First-principles data

Compound & Symmetry & Theory & Remark & Electronic DOS in a window of about ±0.4 eV centered on the Fermi energy [states/eV per atom] \\
\hline
Mg7Al & No. 139 & HSE06 & doubtful & 0.392 \\